When NaAg$_3$Bi$_2$O$_6$ (P6$_3$22) is calculated with r2SCAN meta-GGA, the total magnetic moment per atom is 0.00 μ_B/atom.
When CsAuUNTe (P4/nmm) is calculated with r2SCAN meta-GGA (remark: the magnetic order is undecided), the maximum local magnetic moment is 1.42 Bohr magnetons, the net magnetization is 0.14 T, the unsigned degree of spin polarisation at E$_F$ is 85 % and the lowest energy among non-FM spin configurations, referenced to FM is 0.0 meV per magnetic atom.
When Rb3AgTe2 (Ibam) is calculated with DFT (PBE), the formation energy is -0.78 eV per atom.
When SeS$_2$ (C2) (non-spin-polarized) is calculated with DFT (PBE), the ρ$_{calc}$ is 2.36 g/cc and the cohesive energy is 2.86 eV per atom.
We ran DFT (PBE) on AlV(BO3)2 (R-3) and found that its V/N is 8.7 Å^3/atom.
When V$_3$MoIr$_2$B$_4$ (Pmm2) is calculated with r2SCAN meta-GGA, the total magnetic moment per atom is 0.00 μ_B/atom.
When Lu(OH)F$_2$ (Pnma) is calculated with r2SCAN meta-GGA, the formation energy is -3.24 eV per atom.
When BaCu2S2 (I4/mmm) is calculated with an optimally tuned hybrid with spin-orbit coupling, the theoretical bandgap is 1.55 eV. In experiments on BaCu2S2 (phase not stated), the band gap is 2.3 eV.
We ran r2SCAN meta-GGA on TiPtAl (P6$_3$/mmc) and found that its bulk modulus is 169 GPa.
When tetragonal potassium mercury tin telluride (K2HgSnTe4) (I-42m, tetragonal) is calculated with DFT (PBE), the total magnetic moment per atom is 0.00 μ_B/atom.
When SiHF$_3$ (Pnma) is calculated with r²SCAN+D4, the V/N is 14.7 Å^3/atom.
When ordered Rb$_{1.5}$K$_{0.5}$NaP (P$\bar{3}$m1) is calculated with r²SCAN+rVV10, the V/N is 32.2 Å^3/atom.